Simulation summary

r2SCAN gives the bound S–vacancy pair, with the vacancy on the Si site, in Ni2Si [Pnma, no. 62] (remark: not checked against measurements; the small cell strains the interstitial, raising its energy) a log10 of the vacancies per host atom needed to trap half of the S (100 °C) of -63.4, a log10 of the vacancies per host atom needed to trap half of the S (400 °C) of -35.4 and a log10 of the vacancies per host atom needed to trap half of the S (800 °C) of -22.3.
r2SCAN+rVV10 on rescaled r2SCAN geometries gives the bound S–vacancy pair, with the vacancy on the Ta site, in TaN [P-62m, no. 189] (the lowest of the inequivalent Ta sites) (remark: not checked against measurements; the small cell strains the interstitial, raising its energy; includes the vacancy's move to another kind of site) a log10 of the vacancies per host atom needed to trap half of the S (100 °C) of -31.9, a log10 of the vacancies per host atom needed to trap half of the S (400 °C) of -17.9 and a log10 of the vacancies per host atom needed to trap half of the S (800 °C) of -11.4.